Simulation summary

compound & symmetry & functional & average electron effective mass [mₑ] \\
\hline
CsSr2O6I & No. 146 & HLE16 & 1.60 \\